amorphous indium gallium zinc oxide with an atomic ratio of In:Ga:Zn = 3:1:1, In atom (bonded to 6 O; 3.61 Å from the defect) at interstitial H (charge -1; as H on metal; nearest metals Zn at 1.7 Å, In at 1.9 Å, Zn at 2.3 Å, In at 2.7 Å and In at 3.3 Å) by HSE06 on r²SCAN geometries (remark: such values missed their lab check, which had only other elements; a learned potential made the glass; usually not the lowest form at this charge; includes a lasting rearrangement of the glass) -> quadrupole coupling C_Q of ¹¹⁵In 118 MHz
gaseous dmamp, name: 1-dimethylamino-2-methyl-2-propoxyl radical by PBE0-D3(BJ)//ωB97X-D3(BJ) (remark: not checked against measurements) -> vertical ionization energy 7.71 eV, adiabatic ionization energy (the cation is rearranged) 4.85 eV, vertical electron affinity 1.34 eV, anion vertical detachment energy 1.95 eV
H/Ge(110) surface, H-covered everywhere but the reaction site, reaction Si2H6(g) → SiH3* + SiH3* (dissociative adsorption) at two bonded surface atoms (bare Ge and bare Ge), surface cell area 1.36 nm² by transition-state theory on RPBE//r²SCAN+rVV10 (remark: r2SCAN+rVV10 missed its lab check on barriers) -> log10 of the rate of crossing the barrier in s⁻¹ (from the gas at 1 Torr, per free site, 300 °C) -9.7, log10 of the rate of crossing the barrier in s⁻¹ (from the gas at 1 Torr, per free site, 400 °C) -8.1, log10 of the rate of crossing the barrier in s⁻¹ (from the gas at 1 Torr, per free site, 500 °C) -6.8
non-crystalline TiO2 with 4.1 surface OH groups per square nanometer, tetrakis(dimethylamido)hafnium adsorbed on a full inhibitor layer of acetylacetone (enol) (bound by Hacac + OH* → C5H7O2* + H2O; 2.0 per nm²), 1.46 nm² surface unit cell by HSE06-D3(BJ)//r²SCAN+rVV10 (remark: not checked against measurements; one patch of a glass that a learned potential made) -> molecular adsorption energy (negative if bound) -1.17 eV
cubic Si (silicon) (Fd-3m), struck Si lattice atom, 144-atom simulation box at 0 K, one trajectory at recoil energy 20.6 eV, 4 bonded Si neighbours, knock-on along [-0.17 -0.23 1] at 39° to the direction towards one of them, Si atom 1.8 Å forward along the recoil axis and 1.5 Å off it by HSE06 on r²SCAN geometries (remark: not checked against measurements) -> potential energy over the perfect crystal's (at the trajectory's highest frame) 18.02 eV
gaseous Sn(allyl), name: (allyl)tin by ωB97X-D3(BJ) -> shortest Sn-C distance (center to ligand) 2.394 Å, longest Sn-C distance (center to ligand) 2.421 Å
CF2I + Cl⁻ channel of DEA to gaseous CF2ClI by PBE0-D3(BJ)//ωB97X-D3(BJ) (remark: not checked against measurements) -> thermochemical threshold energy at 0 K -0.23 eV
amorphous Ga-Zn oxide (Ga:Zn = 2:1), Ga atom (neighbours O at 1.80, 1.80 and 1.92 Å; nearest metal Ga at 2.80 Å; 1.65 Å from the defect) with the most spin in its sphere at an O vacancy holding one H (charge 0; as H on metal; the missing O was bonded to 2 Ga and 1 Zn; nearest metals Ga at 1.6 Å, Ga at 1.8 Å, Zn at 2.1 Å, Ga at 3.2 Å and Ga at 3.3 Å) by r²SCAN (remark: not checked against measurements; a learned potential made the glass; this method's Ga and In couplings were 30 to 70% too small in two measured radicals; the isotropic part lacks core polarization; this form is never the stable one in HSE06) -> isotropic ⁶⁹Ga hyperfine coupling 1029 MHz, principal ⁶⁹Ga hyperfine value (smallest in size) 964 MHz, principal ⁶⁹Ga hyperfine value (middle in size) 966 MHz, principal ⁶⁹Ga hyperfine value (largest in size) 1158 MHz